Crystal & Case & Method & Remark & Result \\
\hline
0.50 ML O/W(110) in the (2×1) phase (3-fold hollow sites) & inhibitor layer of aniline (bound by aniline → C6H6N* + ½ H2), cell footprint 1.70 nm² & rev-vdW-DF2//r2SCAN+rVV10 & r2SCAN+rVV10 missed its lab check on layers' densities and losses & differential reaction energy per molecule between coverages of 0 and 0.6 nm⁻² -1.18 eV \\
pristine TiN(100) & inhibitor layer of p-toluidine (bound by toluidine → C7H8N* + ½ H2), cell footprint 1.78 nm² & RPBE//r2SCAN+rVV10 & r2SCAN+rVV10 missed its lab check on layers' densities and losses & differential reaction energy per molecule between coverages of 0 and 0.6 nm⁻² 0.38 eV \\
amorphous HfO$_{2}$ film surface with an areal OH density of 6.7/nm² & inhibitor layer of CF3C2H4SH (bound by CF3C2H4SH + OH* → C3H4SF3* + H2O), cell footprint 1.19 nm² & r2SCAN+rVV10 & this method missed its lab check on layers' densities and losses; one patch of a glass that a learned potential made & differential reaction energy per molecule between coverages of 0 and 0.8 nm⁻² -0.22 eV \\
bare Cu(111) slab & inhibitor layer of dichlorodimethylsilane (bound by SiMe2Cl2 → SiC2H6Cl* + Cl*), cell footprint 1.48 nm² & rev-vdW-DF2//r2SCAN+rVV10 & r2SCAN+rVV10 missed its lab check on layers' densities and losses; this layer may not form & differential reaction energy per molecule between coverages of 0 and 0.7 nm⁻² -0.73 eV \\
bare cubic TaN(100), distorted & inhibitor layer of butylphosphonic acid (bound by BuPO3H2 → PC4H10O3* + ½ H2), 1.54 nm² cell & optB88-vdW//r2SCAN+rVV10 & r2SCAN+rVV10 missed its lab check on layers' densities and losses; its electronic state is in doubt; r2SCAN+rVV10's magnetism here may be an artefact & differential reaction energy per molecule between coverages of 0 and 0.6 nm⁻² -3.84 eV \\
β-Mo$_{2}$N-type W$_{2}$N(001), tetragonal, bare & inhibitor layer of (dimethylamino)trimethylsilane (bound by SiMe3(NMe2) → SiC5H14N* + ½ H2), cell footprint 1.46 nm² & optB88-vdW//r2SCAN+rVV10 & r2SCAN+rVV10 missed its lab check on layers' densities and losses; its electronic state is in doubt; the slab has a lower form & differential reaction energy per molecule between coverages of 0 and 0.7 nm⁻² -1.80 eV \\